Simulation summary

crystal	space group	observed	functional	result
LuSbO4	C2/c	-	r²SCAN, of the electrons alone, at long wavelengths	refr. index 2.041; linear birefringence 0.089
F₆Na₂Th	P321	-	r²SCAN, of the electrons alone, at long wavelengths	refr. index 1.512; linear birefringence 0.047
Ac₂HfMgO₆	P2₁/c	-	HSE06, of the electrons alone, at long wavelengths	refr. index 2.029; linear birefringence 0.018
ZnPt(CN)4	Cccm	-	r²SCAN, of the electrons alone, at long wavelengths	refr. index 1.715; linear birefringence 0.225
NaNi₂S₃	R-3m	-	r²SCAN, of the electrons alone	refr. index 3.396
AgCsO₆Ta₂	R3m	-	r²SCAN, of the electrons alone	refr. index 2.285; linear birefringence 0.076
Rb2GeF6	P63mc	Rb2GeF6 (phase not stated): refractive index 1.3961 (at 589 nm, middle principal value)	r²SCAN, of the electrons alone, at long wavelengths	refr. index 1.420; linear birefringence 0.009
O₅P₂	Fdd2	refractive index 1.545 (orthorhombic, at 589 nm, least principal value, metastable phase), size of the birefringence 0.044 (orthorhombic (metastable))	r²SCAN, of the electrons alone, at long wavelengths	refr. index 1.560; linear birefringence 0.045